Within HSE, CaBiO2Cl (space group P21/m) is found to have a net magnetization of 0.00 μB/atom.
Mg2MnPI3 (space group Pmm2) was studied in r²SCAN, where its net magnetization equals 0.00 μB/atom.
Within r²SCAN, GaMnLa$_{2}$O$_{6}$ (space group I4/mmm) is found to have a net magnetization of 0.40 μB/atom.
Within r2SCAN+rVV10, TlSrI3 (space group Pnma) is found to have a net magnetization of 0.00 μB/atom.
Within r2SCAN+rVV10, Mo$_{3}$KTe$_{3}$F (space group P6$_{3}$/m) is found to have a net magnetization of 0.00 μB/atom.
Within HSE, CrMnLi$_{2}$O$_{4}$ (space group C2/c) is found to have a net magnetization of 0.00 μB/atom.
Within GGA-PBE, InPd$_{2}$Sm (space group Fm$\bar{3}$m) (remark: 4f moments left out) is found to have a net magnetization of 0.00 μB/atom.
CuZn2GaTe4 (space group Pmn21) was studied in r²SCAN, where its net magnetization equals 0.00 μB/atom.